First-principles data

| crystal | symmetry | system | theory | result |
|---|---|---|---|---|
| Nb5N6 | P63/mcm | (11-22) face | DFT (r2SCAN) | work function Φ 4.03 eV |
| ScHfSn | P63/mmc | - | DFT (PBEsol) | formation enthalpy -0.48 eV/atom |
| Sc3Mg2Zr | P4/mmm | - | DFT (r2SCAN) | density 3.21 g/cm^3; energy relative to competing phases 10 meV atom⁻¹; atomisation energy per atom 3.56 eV/atom; DOS at the Fermi level 0.82 per eV per atom |
| Li2SrGeTe4 | I-42m | - | DFT (r2SCAN) | bulk modulus B 28 GPa |
| CN | Pnnm | - | Boltzmann equation in the hybrid HSE06 | off-diagonal fraction κ_OD/κ_L at 300 K from phonon Boltzmann transport at the HSE06 level 0.02 %; κ_ph anisotropy ratio (max/min, 300 K, HSE06-BTE) 2.42; lowest directional lattice thermal conductivity at 300 K from the Boltzmann transport equation with HSE06 397.58 W/m·K; average phonon linewidth as a percentage of frequency at 300 K from a BTE calculation at the HSE06 level 0.10 %; orientation-averaged phonon thermal conductivity at 300 K calculated with the HSE06 hybrid functional 608.9 W/m·K |
| alpha-SrSiO3 | C2/c | temperature: 300 | Boltzmann equation in PET-MAD, on a structure that the potential relaxed and DFT didn't | wave-like tunneling fraction of κ_L at 300 K from the Boltzmann transport equation with a machine learning potential 13.09 %; four-phonon scattering fraction for heat-carrying phonons at 300 K (BTE, MLIP) 6.7 %; phonon mean free path at 50% cumulative lattice thermal conductivity at 300 K (BTE, machine-learning potential) 19.9 nm; κ_L along a at 300 K (MLIP, BTE) 2.42 W/m·K; lattice thermal conductivity along the b axis at 300 K from the Boltzmann transport equation with a machine-learning potential 2.41 W/m·K; lattice thermal conductivity along [001] at 300 K obtained by solving the BTE with MLIP force constants 2.77 W/m·K |
| Mg3CdSe4 | P-43m | - | Boltzmann equation in r²SCAN+rVV10 | Wigner coherence term as a fraction of the total lattice thermal conductivity at 300 K (r2SCAN, Boltzmann transport) 1.50 %; lattice thermal conductivity anisotropy ratio κ_max/κ_min at 300 K (BTE, r2SCAN) 1.00; lowest principal lattice thermal conductivity at 300 K from the phonon Boltzmann equation with r2SCAN force constants 8.50 W/m·K; mean relative phonon linewidth at 300 K (BTE, r2SCAN) 0.84 %; average κ_L at 300 K (BTE, r2SCAN) 8.50 W/m·K |
| RbBa2Ta3O10 | P4/mmm | - | r²SCANh | computed E_gap 3.32 eV |